Computed values

| compound | symmetry | system | measured | theory | remark | electron effective mass [m_e] |
|---|---|---|---|---|---|---|
| chalcopyrite CuBSe2 | I-42d | - | - | DFT (r2SCAN) | - | 0.42 |
| 8H-carborundum | - | -2.4% biaxial strain in the (11-20) plane | unstrained SiC (phase not stated): electron mass 0.6 m_e | DFT-PBEsol | - | 0.37 |
| SnGe7Se4Te4 | Pm | - | - | r²SCAN+rVV10 | - | 0.25 |
| BaHfN2O8 | P-3 | - | - | DFT-PBEsol | doubtful | 3.28 |
| ordered Cd0.4Zn0.6Te | I-4m2 | - | - | WC | - | 0.07 |
| CaMgMo2N6 | P1 | +2% biaxial strain in the (010) plane | - | SCAN | - | 0.82 |
| TlSbF8 | Amm2 | - | - | WC | doubtful: it relaxed to a cell whose proportions differ from the given one's by over 8% | 0.38 |
| ZnBiAsO5 | P-1 | - | - | DFT (r2SCAN) | - | 0.99 |
| Mg2Zn4Se5Te | Cm | +1% biaxial strain in the (100) plane | - | DFT (r2SCAN) | - | 0.15 |
| O2ClF | Cc | - | - | TASK | doubtful | 4.88 |
| CsNaMnCl4Br2 | I-4m2 | - | - | DFT-PBEsol | - | 0.71 |
| tetragonal CsAuBr3 perovskite | I4/mmm | -1.6% biaxial strain in the (001) plane | - | DFT-PBEsol | doubtful: the gap is so narrow that the bands may be inverted | 0.08 |
| RbAg2AuS2 | C2/m | C2/m order with 33% unlike pairs | - | r²SCAN-L | - | 0.45 |
| KNiO6I | P312 | - | - | DFT (r2SCAN) | doubtful: two programs disagree under PBEsol | 3.82 |
| C22H24S2 | P-1 | - | - | HSE06+D3 | - | 4.16 |
| Sr4Zr3O10 | I4/mmm | +2% uniaxial strain along [100] | - | DFT-PBEsol | - | 0.51 |
| KRhSe2 | R-3m | -1% uniaxial strain along [0001] | - | DFT-PBEsol | - | 0.28 |
| α-GeSe | Pnma | +1.5% uniaxial strain along [010], other dimensions held | - | DFT (r2SCAN) | - | 0.26 |
| In2Ga4TeS3Se2 | Cm | +4.5% shear strain between [010] and [001] | - | rev-vdW-DF2 | - | 0.21 |
| C8H9N3O2Se2 | P-1 | - | - | rVV10 | doubtful | 5.13 |
| CIN | R3m | - | - | HSE06+D3 | - | 0.89 |
| CB4Cl6O | R3m | +4.5% shear strain between [11-20] and [0001] | - | TASK | doubtful | 5.28 |
| C5H10N2Te2 | C2/c | at 6 GPa | - | rVV10 | - | 1.03 |
| CdLa2MnO6 | R-3 | - | - | HLE17 | - | 1.93 |